First-principles data

Task: estimate the HSE06 ΔSCF result for an N atom (bonded to 2 Si at 1.73 Å and 1 Ga at 1.91 Å; 3.7 Å from the defect's centre; 1.2 Å into the amorphous Si3N4 from the interface at the metal face (0001) of Al0.25Ga0.75N) at interstitial H (charge -1; 0.9 Å into the amorphous Si3N4 from the interface at the metal face (0001) of Al0.25Ga0.75N) in a stack of Si3N4 on the polar planes of Al0.25Ga0.75N (remark: atoms' shifts narrowly missed their lab check; one small model of the interface; a bond of the stack has broken; includes this model's interface dipole).
Answer: N 1s core-level shift relative to the mean binding energy inside defect-free Al0.25Ga0.75N -0.75 eV

Task: estimate the transition-state theory on HSE06-D3(BJ)//r2SCAN+rVV10 result for the reaction O-H* + HfCl4 → O-HfCl3* + HCl at a full inhibitor layer of aniline (bound by aniline → C6H6N* + H*; 1.4 per nm²), less one molecule per cell, on dehydrated amorphous SiO2 with 1.4 free OH groups per nm² and strained, exposed Si atoms (1.45 nm² slab cell, gas phase at 10 Pa) (remark: not checked against measurements; one patch of a glass that a learned potential made; the slab has a lower form; with estimated vibrations).
Answer: log10 of net reaction events per site per second at 150 °C, disregarding competing reactions -1.5, log10 of net reaction events per site per second at 250 °C, disregarding competing reactions 1.2 and log10 of net reaction events per site per second at 350 °C, disregarding competing reactions 1.4